Simulation summary

At the LDA level, the (10-10) surface of K4ZnSb2 in R-3m (8.6 Å film) (remark: doubtful: it includes the strain energy of another functional's geometry) shows a surface energy of 0.33 J/m².
At the GFN1-xTB (tight binding) level, Ge₃C₅ in #8 shows a hole mass (harmonic mean over directions) of 0.606 m_e and a highest zone-centre vibration of the computed cell of 894.2 cm⁻¹.
At the r²SCAN+SOC level, a neutral C interstitial defect in Ca₂PtAl₃ in #166 (24-atom cell, μ_i = μ_i(pure element)) shows a formation energy of 2.20 eV.
At the LDA level, a neutral Si vacancy (site 1 of 2) in Sn₃Ge₃Si in #1 (42-site supercell) shows a density of states within about 0.4 eV of the Fermi level of 0.178 states/eV per atom.